DFT results

[harmonic transition-state theory on optB88-vdW//rev-vdW-DF2] the reaction Ni(CO)4* → Ni(CO)3* + CO* on Al/Ni-terminated NiAl(110) precovered with 2.1 C2H5 per nm², 0.94 nm² cell (remark: the same calculation in rev-vdW-DF2 missed its lab check on clean surfaces' barriers; no saddle was found on the path; may be too fast, as any rise to the separated fragments isn't counted): log10 of the probability of reaction per impinging gas molecule at 300 °C, provided the layer does not block it = 0.0
[DFT (r2SCAN)] aluminum nitride (P63mc, #186), ordered substitutional alloy with P occupying 1/8 of the N sites, wurtzite structure, neutral Al8N7P cell of symmetry P3m1, in shear on (10-10) along [-12-10], other stresses relaxed: shear-induced dilatation at 21% shear strain = -2.2 %
[transition-state theory on rev-vdW-DF2//r²SCAN+rVV10 (no better than guessing on published processes)] uncovered TiN(100) compared with amorphous SiO2 having an OH density of 4.1 nm⁻², initial uptake of MoOCl4 after the inhibitor trimethoxy(propyl)silane (100 Pa; a full layer wherever it stays), precursor at 10 Pa (remark: this method missed its lab check on sticking probabilities; first steps on ideal surfaces, not a film's selectivity; one patch of a glass that a learned potential made; the slab has a lower form; this approach missed its lab check on selectivity; uptake on TiN(100) may be too high): decimal log of the ratio of uptake rates on TiN(100) and on SiO2 at 250 °C = 2.3, decimal log of the ratio of uptake rates on TiN(100) and on SiO2 at 400 °C = 2.9, decimal log of the ratio of uptake rates on TiN(100) and on SiO2 at 550 °C = 3.2
[r²SCAN+rVV10 on rescaled rev-vdW-DF2 geometries] Ag in place of one W atom 5.1 Å below the Si-terminated tetragonal WSi2(112) surface (remark: the same calculation in rev-vdW-DF2 missed its lab check on pure metals): substitution energy of Ag for W relative to bulk Ag and bulk W = 3.58 eV